DFT results

With r2SCAN+rVV10, we obtain for K3Tm2BiSe6 (C2/m, no. 12) an energy of formation of -1.67 eV/atom.
Calculations on Sc4Ru5Al (P4/mmm) with r2SCAN yield an energy of formation of -0.57 eV/atom.
Calculations on Rb2LiPbCl5 (Cmc2_1, no. 36) with r2SCAN+rVV10 yield an energy of formation of -1.97 eV/atom.
Calculations on Ta2NbRu3 (P4/mmm) with r2SCAN yield an energy of formation of -0.34 eV/atom.
With r2SCAN+rVV10, we obtain for Rb2TaI2Br4 (Fmmm, no. 69) an energy of formation of -1.36 eV/atom.
Calculations on NbPN3 (Amm2) with r2SCAN yield an energy of formation of -0.73 eV/atom.
With r2SCAN, we obtain for Hf2Ti3Ga4 (P21/c) an energy of formation of -0.56 eV/atom.
With r2SCAN, we obtain for Ti3Rh2Zn3 (P-62m) an energy of formation of -0.49 eV/atom.
Calculations on NdCu4P2 (Pnnm, no. 58) with r2SCAN yield an energy of formation of -0.60 eV/atom.
With r2SCAN, we obtain for ScTiZn2 (Fm-3m) an energy of formation of -0.30 eV/atom.
Calculations on La2Ag6Ga3 (P-62m, no. 189) with r2SCAN yield an energy of formation of -0.31 eV/atom.
Calculations on Rb3Ru2O8 (R-3m) with r2SCAN yield an energy of formation of -1.39 eV/atom.
Calculations on LiNiN (Pmc2_1, no. 26) with r2SCAN yield an energy of formation of -0.11 eV/atom.
With r2SCAN, we obtain for nickel arsenic sulfide (NiAsS) (Pmn2_1, no. 31) an energy of formation of -0.38 eV/atom.
With r2SCAN, we obtain for PbTh(AsO4)2 (C2/m, no. 12) an energy of formation of -2.06 eV/atom.
With r2SCAN, we obtain for CoNi5Rh2 (I4/mmm) an energy of formation of 0.03 eV/atom.
With r2SCAN+rVV10, we obtain for Cs3Tl2AgBr9 (P-3m1) an energy of formation of -1.25 eV/atom.
With r2SCAN+rVV10, we obtain for Tl2HoErSe4 (P2/m) an energy of formation of -1.60 eV/atom.
With r2SCAN+rVV10, we obtain for CsMo3Se3 (P6_3/m, no. 176) an energy of formation of -0.86 eV/atom.
With r2SCAN, we obtain for Ba3Zn (Pnma, no. 62) an energy of formation of -0.08 eV/atom.
Calculations on Ag2AuSnSe4 (I-42m, no. 121) with r2SCAN+rVV10 yield an energy of formation of -0.14 eV/atom.
Calculations on Mg2FeGa3 (Cmcm, no. 63) with r2SCAN yield an energy of formation of -0.15 eV/atom.
With r2SCAN, we obtain for V3Pd7 (C2/m, no. 12) an energy of formation of -0.28 eV/atom.
Calculations on La3Mn2Ge7 (Cmmm, no. 65) with r2SCAN yield an energy of formation of -0.56 eV/atom.